Simulation summary

According to DFT (PBEsol), Al$_4$GaInN$_2$P$_4$ [Cm] has a mean atomic volume of 17 Å3/atom.
At the DFT (PBEsol) level, Zn substituting for As in Ag2AlAsS4 [P1] (1 in 4) shows a cell length a of 5.398 Å, a unit cell dimension b of 5.731 Å, a length of lattice vector c of 6.502 Å, a mean dopant–neighbour distance over the 4 closest atoms of 2.317 Å and a volumetric strain based on volume per atom of 1.188 %.
At the DFT (PBEsol) level, V$_\text{O}^{×}$ (site 1 of 2) in silica [Im$\bar{3}$m] (silicon-rich, 24 atoms/cell) shows a formation enthalpy of 1.7 eV.
At the hybrid DFT (HSE06) level, NiSnSb2 [P3m1] (remark: doubtful: it includes the strain energy of another functional's geometry) shows a ΔH$_f$ of 0.1 eV atom⁻¹.
According to DFT (PBEsol), the (100) surface of SrCuRhSb2 [P4/nmm] (6.8 Å film) has a surface energy γ of 0.9 J/m².
According to hybrid DFT (HSE06), Cr$_2$Mo [P6$_3$/mmc] has a theoretical VBM–CBM gap of 0.0 eV.
At the DFT (PBEsol) level, the (110) surface of TbPtSb [F-43m] (4.6 Å film) shows an average nearest-neighbour interatomic distance of 2.671 Å, a slab thickness d between the centres of the outermost atoms of 2.390 Å and a shortest interatomic contact of 2.638 Å.
According to optB88-vdW, Au$_\text{Rh}$ in L12 Rh$_3$V (1 out of 24) has a density of states N(E) averaged over approximately E$_F$ ± 0.4 eV of 0.845 states/eV per atom.
At the DFT (r2SCAN) level, a (101) slab of In$_4$RhSc$_5$ [P4/mmm] (film thickness 12.5 Å) shows an average nearest-neighbour interatomic distance of 2.923 Å, a slab thickness d between the centres of the outermost atoms of 11.94 Å and a shortest interatomic contact of 2.541 Å.
According to TPSS, the (100) surface of Ca2PF [Pmmn] (9.6 Å film) (remark: doubtful: it includes the strain energy of another functional's geometry) has a surface energy γ of 1.2 J/m².
At the DFT (r2SCAN) level, Cs2RbAlCl6 [Fm-3m] shows a cell length a of 10.84 Å.
According to HSE06+D3(BJ), Nb$_\text{i}^{×}$ in AsNbO$_4$ [P$\bar{1}$] (36-atom cell, chemical potentials of the pure elements) (remark: doubtful: it includes the strain energy of another functional's geometry) has a formation enthalpy of 0.6 eV.
At the r2SCAN+D3(BJ) level, a two-dimensional crystal of NbS$_2$Se$_2$Sn [C2/m] (layer count 1) shows a ΔH$_f$ of -0.7 eV atom⁻¹.
At the DFT (PBEsol) level, S$_5$Ta$_2$ [C2/c] shows a theoretical VBM–CBM gap of 0.3 eV.
According to hybrid DFT (HSE06), Ba substituting for Rb in Rb2TeO2F4 [I4/m] (1 in 8) has a theoretical width of the largest electronic gap close to E$_F$ of 4.747 eV and a theoretical energy gap between occupied and unoccupied states of 0.000 eV.
At the hybrid DFT (HSE06) level, a slab model of the (001) surface of PdYbZn (ca. 8 Å thick, outermost ytterbium exchanged for yttrium) shows an E$_{vac}$ − E$_F$ of 3.0 eV.